Computed values

formula	symmetry	case	method	result	experimental value
Rb6CaO4	P63mc	temperature: 300	Boltzmann equation in PET-MAD, on a structure that the potential relaxed and DFT didn't	mean lattice thermal conductivity κL at 300 K (BTE, machine learning potential) 0.87 W m⁻¹ K⁻¹; κph at 300 K along the most thermally conductive direction, from the BTE using a machine learning potential (MLP) 0.95 W m⁻¹ K⁻¹; LTC in the most thermally resistive direction at 300 K from the phonon Boltzmann equation with MLIP force constants 0.82 W m⁻¹ K⁻¹; κL,max/κL,min at 300 K (MLIP, BTE) 1.15; κL,avg (300 K, isotopically pure, BTE, MLIP) 0.87 W m⁻¹ K⁻¹; average phonon linewidth as a percentage of frequency at 300 K from a BTE calculation with a machine learning potential (MLP) 5.82 %	-
ZnRh2O4	Fd-3m	temperature: 300	Boltzmann equation in PET-MAD, on a structure that the potential relaxed and DFT didn't	mean lattice thermal conductivity κL at 300 K (BTE, machine learning potential) 46.03 W m⁻¹ K⁻¹; κph at 300 K along the most thermally conductive direction, from the BTE using a machine learning potential (MLP) 46.03 W m⁻¹ K⁻¹; LTC in the most thermally resistive direction at 300 K from the phonon Boltzmann equation with MLIP force constants 46.03 W m⁻¹ K⁻¹; κL,max/κL,min at 300 K (MLIP, BTE) 1.00; κL,avg (300 K, isotopically pure, BTE, MLIP) 48.08 W m⁻¹ K⁻¹; average phonon linewidth as a percentage of frequency at 300 K from a BTE calculation with a machine learning potential (MLP) 0.35 %	-
Cs2Ga2TaAsO9	P2_1/m	temperature: 300	Boltzmann equation in PET-MAD, on a structure that the potential relaxed and DFT didn't	mean lattice thermal conductivity κL at 300 K (BTE, machine learning potential) 1.06 W m⁻¹ K⁻¹; LTC in the most thermally resistive direction at 300 K from the phonon Boltzmann equation with MLIP force constants 0.90 W m⁻¹ K⁻¹; κL,max/κL,min at 300 K (MLIP, BTE) 1.33	-
Mg2WMo2O8 (magnesium tungsten molybdenum oxide)	Cmc2_1	temperature: 300	Boltzmann equation in PET-MAD, on a structure that the potential relaxed and DFT didn't	mean lattice thermal conductivity κL at 300 K (BTE, machine learning potential) 14.82 W m⁻¹ K⁻¹; κph at 300 K along the most thermally conductive direction, from the BTE using a machine learning potential (MLP) 18.52 W m⁻¹ K⁻¹; LTC in the most thermally resistive direction at 300 K from the phonon Boltzmann equation with MLIP force constants 8.58 W m⁻¹ K⁻¹; κL,max/κL,min at 300 K (MLIP, BTE) 2.16; κL,avg (300 K, isotopically pure, BTE, MLIP) 15.17 W m⁻¹ K⁻¹; average phonon linewidth as a percentage of frequency at 300 K from a BTE calculation with a machine learning potential (MLP) 0.87 %	-
Cu6TaNbTe8	F-43m	temperature: 300	Boltzmann equation in PET-MAD, on a structure that the potential relaxed and DFT didn't	mean lattice thermal conductivity κL at 300 K (BTE, machine learning potential) 5.40 W m⁻¹ K⁻¹; κph at 300 K along the most thermally conductive direction, from the BTE using a machine learning potential (MLP) 5.40 W m⁻¹ K⁻¹; LTC in the most thermally resistive direction at 300 K from the phonon Boltzmann equation with MLIP force constants 5.40 W m⁻¹ K⁻¹; κL,max/κL,min at 300 K (MLIP, BTE) 1.00; κL,avg (300 K, isotopically pure, BTE, MLIP) 5.48 W m⁻¹ K⁻¹; average phonon linewidth as a percentage of frequency at 300 K from a BTE calculation with a machine learning potential (MLP) 1.33 %	-
CaLu2O4	Fd-3m	temperature: 300	Boltzmann equation in PET-MAD, on a structure that the potential relaxed and DFT didn't	mean lattice thermal conductivity κL at 300 K (BTE, machine learning potential) 13.34 W m⁻¹ K⁻¹; κph at 300 K along the most thermally conductive direction, from the BTE using a machine learning potential (MLP) 13.34 W m⁻¹ K⁻¹; LTC in the most thermally resistive direction at 300 K from the phonon Boltzmann equation with MLIP force constants 13.34 W m⁻¹ K⁻¹; κL,max/κL,min at 300 K (MLIP, BTE) 1.00; κL,avg (300 K, isotopically pure, BTE, MLIP) 13.35 W m⁻¹ K⁻¹; average phonon linewidth as a percentage of frequency at 300 K from a BTE calculation with a machine learning potential (MLP) 1.88 %	-
rock-salt LaP	Fm-3m	temperature: 300	Boltzmann equation in PET-OMat, on a structure that the potential relaxed and DFT didn't	mean lattice thermal conductivity κL at 300 K (BTE, machine learning potential) 11.08 W m⁻¹ K⁻¹; κph at 300 K along the most thermally conductive direction, from the BTE using a machine learning potential (MLP) 11.08 W m⁻¹ K⁻¹; LTC in the most thermally resistive direction at 300 K from the phonon Boltzmann equation with MLIP force constants 11.08 W m⁻¹ K⁻¹; κL,max/κL,min at 300 K (MLIP, BTE) 1.00; κL,avg (300 K, isotopically pure, BTE, MLIP) 11.08 W m⁻¹ K⁻¹; average phonon linewidth as a percentage of frequency at 300 K from a BTE calculation with a machine learning potential (MLP) 1.40 %	-
SiO2	C2/c	temperature: 300	Boltzmann equation in PET-MAD, on a structure that the potential relaxed and DFT didn't	mean lattice thermal conductivity κL at 300 K (BTE, machine learning potential) 5.46 W m⁻¹ K⁻¹; κph at 300 K along the most thermally conductive direction, from the BTE using a machine learning potential (MLP) 7.34 W m⁻¹ K⁻¹; LTC in the most thermally resistive direction at 300 K from the phonon Boltzmann equation with MLIP force constants 4.37 W m⁻¹ K⁻¹; κL,max/κL,min at 300 K (MLIP, BTE) 1.68; κL,avg (300 K, isotopically pure, BTE, MLIP) 5.47 W m⁻¹ K⁻¹; average phonon linewidth as a percentage of frequency at 300 K from a BTE calculation with a machine learning potential (MLP) 1.30 %	SiO2 (amorphous, fused silica): thermal conductivity 1.4 W/(m K) (bulk)
Ca2Pt3O8	R-3m	temperature: 300	Boltzmann equation in PET-MAD, on a structure that the potential relaxed and DFT didn't	mean lattice thermal conductivity κL at 300 K (BTE, machine learning potential) 21.83 W m⁻¹ K⁻¹; κph at 300 K along the most thermally conductive direction, from the BTE using a machine learning potential (MLP) 26.04 W m⁻¹ K⁻¹; LTC in the most thermally resistive direction at 300 K from the phonon Boltzmann equation with MLIP force constants 13.40 W m⁻¹ K⁻¹; κL,max/κL,min at 300 K (MLIP, BTE) 1.94; κL,avg (300 K, isotopically pure, BTE, MLIP) 22.05 W m⁻¹ K⁻¹; average phonon linewidth as a percentage of frequency at 300 K from a BTE calculation with a machine learning potential (MLP) 0.78 %	-
KZn2GaSiAs2S2	P3m1	temperature: 300	Boltzmann equation in PET-MAD, on a structure that the potential relaxed and DFT didn't	mean lattice thermal conductivity κL at 300 K (BTE, machine learning potential) 7.07 W m⁻¹ K⁻¹; κph at 300 K along the most thermally conductive direction, from the BTE using a machine learning potential (MLP) 8.97 W m⁻¹ K⁻¹; LTC in the most thermally resistive direction at 300 K from the phonon Boltzmann equation with MLIP force constants 3.27 W m⁻¹ K⁻¹; κL,max/κL,min at 300 K (MLIP, BTE) 2.75; κL,avg (300 K, isotopically pure, BTE, MLIP) 7.33 W m⁻¹ K⁻¹; average phonon linewidth as a percentage of frequency at 300 K from a BTE calculation with a machine learning potential (MLP) 1.19 %	-
ScSbO4	P2_1/c	temperature: 300	Boltzmann equation in PET-MAD, on a structure that the potential relaxed and DFT didn't	mean lattice thermal conductivity κL at 300 K (BTE, machine learning potential) 21.09 W m⁻¹ K⁻¹; κph at 300 K along the most thermally conductive direction, from the BTE using a machine learning potential (MLP) 23.55 W m⁻¹ K⁻¹; LTC in the most thermally resistive direction at 300 K from the phonon Boltzmann equation with MLIP force constants 19.83 W m⁻¹ K⁻¹; κL,max/κL,min at 300 K (MLIP, BTE) 1.19; κL,avg (300 K, isotopically pure, BTE, MLIP) 21.18 W m⁻¹ K⁻¹; average phonon linewidth as a percentage of frequency at 300 K from a BTE calculation with a machine learning potential (MLP) 1.05 %	-
Be3PdTe4 (beryllium palladium telluride)	P-4m2	temperature: 300	Boltzmann equation in PET-MAD, on a structure that the potential relaxed and DFT didn't	mean lattice thermal conductivity κL at 300 K (BTE, machine learning potential) 16.67 W m⁻¹ K⁻¹; κph at 300 K along the most thermally conductive direction, from the BTE using a machine learning potential (MLP) 22.15 W m⁻¹ K⁻¹; LTC in the most thermally resistive direction at 300 K from the phonon Boltzmann equation with MLIP force constants 5.71 W m⁻¹ K⁻¹; κL,max/κL,min at 300 K (MLIP, BTE) 3.88; κL,avg (300 K, isotopically pure, BTE, MLIP) 19.44 W m⁻¹ K⁻¹; average phonon linewidth as a percentage of frequency at 300 K from a BTE calculation with a machine learning potential (MLP) 0.47 %	-